First-principles data

half-Heusler MgNiBi(100) (space group No. 216) (NSP calculation) was studied in r²SCAN, where its surface energy γ equals 1.09 J/m^2.

Within r2SCAN+rVV10, Ba2 Nb1 O4(001) (space group No. 139) is found to have a surface energy γ of 0.64 J/m^2.

Within GGA-PBE, Au5 Cs1 Sn4(0001) (space group No. 164) (alternative termination) is found to have a surface energy γ of 0.36 J/m^2.

Au2 Hf2 Na1 Ru1(001) (space group No. 123) (alternative termination) was studied in r²SCAN, where its surface energy γ equals 0.76 J/m^2.

The (11-21) surface of BaAg5 (space group P6/mmm) was studied in GGA-PBE, where its surface energy γ equals 0.59 J/m^2.

Within r²SCAN, Nd2 O2 Se1(103) (space group No. 139) is found to have a surface energy γ of 0.82 J/m^2.

The (10-11) surface of Au3In2 (space group P-3m1) was studied in r2SCAN+rVV10, where its surface energy γ equals 0.96 J/m^2.

Within r2SCAN+rVV10, the (010) surface of Ba2Ni3N2 (space group Cmce) is found to have a surface energy γ of 0.80 J/m^2.

CdI2-type GeI2(01-12) was studied in optB86b-vdW, where its surface energy γ equals 0.24 J/m^2.

The (111) surface of Pa3Sc (space group Pm-3m) was studied in GGA-PBE, where its surface energy γ equals 1.43 J/m^2.

Hf2 N1 S2(0001) (space group No. 166) was studied in r²SCAN, where its surface energy γ equals 0.04 J/m^2.

Within r²SCAN, Ba1 Cu3 Zn2(10-10) (space group No. 191) is found to have a surface energy γ of 0.73 J/m^2.